First-principles data

At the transition-state theory on r2SCAN+rVV10 level, bis(ethylcyclopentadienyl)ruthenium adsorbed on a full inhibitor layer of butylphosphonic acid (bound by BuPO3H2 + OH* → PC4H10O3* + H2O; 3.8 per nm²) on amorphous RuO<sub>2</sub> film on Ru(0001) bearing 3.8 OH/nm² (model of the native oxide on Ru) (at a gas pressure of 10 Pa, in a 1.57 nm² simulation cell) (remark: not checked against measurements; one patch of a glass that a learned potential made; with estimated vibrations) shows a log10 of the equilibrium fractional coverage by the intact molecule, ignoring reactions (250 °C) of -6.3.
At the ωB97M-V//r2SCAN+rVV10 level, the reaction O-[C5H10F3Si]* + Hf(NMe2)4 → O-Hf(NMe2)3* + [C5H10F3Si]NMe2 (Hf(NMe2)4 = tetrakis(dimethylamido)hafnium) at a full inhibitor layer of (dimethylamino)dimethyl(3,3,3-trifluoropropyl)silane (bound by SiMe2(C2H4CF3)(NMe2) + H* → SiC5H10F3* + C2H7N; 1.7 per nm²) on non-crystalline HfO<sub>2</sub> with 6.7 surface OH groups per square nanometer (supercell area of 1.19 nm²) (remark: not checked against measurements; one patch of a glass that a learned potential made; other bonds change too) shows a reaction energy (from the separated reactants to the adsorbed products) of -0.91 eV and a reaction energy (from the separated reactants to the separated products) of -0.22 eV.
According to ωB97M-V//r2SCAN+rVV10, tricarbonyl(trimethylenemethane)ruthenium adsorbed on a full inhibitor layer of (dimethylamino)dimethyl(3,3,3-trifluoropropyl)silane (bound by SiMe2(C2H4CF3)(NMe2) + H* → SiC5H10F3* + C2H7N; 2.1 per nm²), less one molecule per cell, on amorphous SiO2 with 4.1 OH per nm² (1.45 nm² cell) (remark: not checked against measurements; one patch of a glass that a learned potential made; the slab has a lower form) has a molecular adsorption energy (negative if bound) of -0.75 eV.
According to transition-state theory on optB88-vdW//r2SCAN+rVV10, the reaction O-H* + HfCl4 → O-HfCl3* + HCl on hydroxylated hexagonal La<sub>2</sub>O<sub>3</sub>(0001) (10.0 OH/nm²) (at a gas pressure of 10 Pa, in a 1.20 nm² simulation cell) (remark: r2SCAN+rVV10 missed its lab check on sticking probabilities; a higher saddle may lie on the way; other bonds change too; the saddle may be that of another motion; the slab has a lower form; the surface has many forms, and lower ones may exist) has a log10 of the reverse rate constant in s⁻¹ (250 °C) of 11.2.
At the r2SCAN+rVV10 level, the reaction O-H* + MoCl5 → O-MoCl4* + HCl at a full inhibitor layer of acetic acid (bound by AcOH + OH* → C2H3O2* + H2O; 3.4 per nm²) on W native oxide, modeled as a-WO<sub>3</sub> with 4.1 OH/nm² (supercell area of 1.46 nm²) (remark: not checked against measurements; an unconfirmed saddle; may be too low, as electrons probably enter the slab's coarsely sampled conduction band; one patch of a glass that a learned potential made) shows a transition-state energy (relative to the separated reactants) of 0.63 eV, an activation barrier (from the adsorbed state) of 1.76 eV and a shift of the transition-state energy by the inhibitor (inhibited less uninhibited surface, each at its best site) of 0.83 eV.
At the transition-state theory on rev-vdW-DF2//r2SCAN+rVV10 level, the reaction AlH3(NMe3) → AlH2(NMe3)* + H* (AlH3(NMe3) = trihydrido(trimethylamine)aluminium) at a full inhibitor layer of butanethiol (bound by BuSH → C4H9S* + ½ H2; 5.7 per nm²), less one molecule per cell, on bare Ru(0001) (1.57 nm² cell, gas at 10 Pa) (remark: not checked against measurements; from a constrained structure, not a true saddle; other bonds change too; the top may be a constrained point on the way into the layer; with estimated vibrations) shows a log10 of the net rate per site in s⁻¹, ignoring competing reactions (150 °C) of -2.0, a log10 of the net rate per site in s⁻¹, ignoring competing reactions (250 °C) of -1.7 and a log10 of the net rate per site in s⁻¹, ignoring competing reactions (350 °C) of -1.4.
At the ωB97M-V//r2SCAN+rVV10 level, MoOCl4 adsorbed on hydroxylated (0001) face of hexagonal wurtzite ZnO with OH in bridging positions at 5.6 groups per nm² (supercell area of 1.08 nm²) (remark: not checked against measurements; a lower, reacted state exists; includes a rearrangement of the surface; the polar slab has an unscreened field) shows a molecular adsorption energy (negative if bound) of -3.49 eV.
At the transition-state theory on rev-vdW-DF2//r2SCAN+rVV10 level, bis(acetylacetonato)dioxomolybdenum adsorbed on a full inhibitor layer of acetylacetone (enol) (bound by Hacac + OH* → C5H7O2* + H2O; 3.6 per nm²), less one molecule per cell, on non-crystalline Al<sub>2</sub>O<sub>3</sub> with 7.2 surface OH groups per square nanometer (supercell area of 1.11 nm²) (remark: not checked against measurements; crowded by its periodic images; one patch of a glass that a learned potential made; the slab has a lower form; with estimated vibrations) shows a Arrhenius activation energy of molecular desorption (250 °C) of 0.83 eV, a log10 of the rate constant of molecular desorption in s⁻¹ (150 °C) of 8.6, a log10 of the rate constant of molecular desorption in s⁻¹ (250 °C) of 10.5 and a log10 of the rate constant of molecular desorption in s⁻¹ (350 °C) of 11.8.
At the rev-vdW-DF2//r2SCAN+rVV10 level, the reaction Hf(NEtMe)4 → Hf(NEtMe)3* + NEtMe* (opening one of the surface's Si-N bonds; Hf(NEtMe)4 = tetrakis(ethylmethylamido)hafnium) on amorphous Si3N4 with 4.3 F and 4.3 NH per nm² (1.16 nm² cell) (remark: not checked against measurements; its edge-sharing tetrahedra may be unusually reactive; one patch of a glass that a learned potential made; the slab has a lower form) shows a reaction energy (from the separated reactants to the adsorbed products) of -1.29 eV.
According to RPBE//r2SCAN+rVV10, the reaction HfCp(OMe)3 → C8H13HfO3* + H* (by C-H scission, with the H going to the surface's N; HfCp(OMe)3 = (cyclopentadienyl)trimethoxohafnium) on bare cubic TaN(100), distorted (1.54 nm² cell) (remark: not checked against measurements; a structure isn't fully relaxed; its electronic state is in doubt; the ideal slab's distortion is peculiar to this cell) has a reaction energy (from the separated reactants to the adsorbed products, with the surface annealed) of -0.29 eV.
According to transition-state theory on rev-vdW-DF2//r2SCAN+rVV10, the reaction MoCp2H2 → MoH(C5H5)2* + H* (MoCp2H2 = bis(cyclopentadienyl)dihydridomolybdenum) at a full inhibitor layer of butanethiol (bound by BuSH → C4H9S* + ½ H2; 6.1 per nm²), less one molecule per cell, on bare W(110) (1.48 nm² cell, gas at 10 Pa) (remark: not checked against measurements; from a constrained structure, not a true saddle; other bonds change too; the inhibitors move aside, over an unknown barrier; the reference layer relaxed to a lower form; the top may be a constrained point on the way into the layer; with estimated vibrations) has a log10 of the rate constant of the reaction from the adsorbed state in s⁻¹ (250 °C) of -7.8.
At the r2SCAN+rVV10 level, H2 adsorbed on a full inhibitor layer of 3-hexyne (bound by hexyne + H* → C6H11*; 2.7 per nm²) on amorphous MoO<sub>3</sub> with an OH density of 4.1 nm⁻², as a model of native Mo oxide (supercell area of 1.46 nm²) (remark: this method missed its lab check on layers' densities and losses; one patch of a glass that a learned potential made) shows a molecular adsorption energy (negative if bound) of -0.14 eV.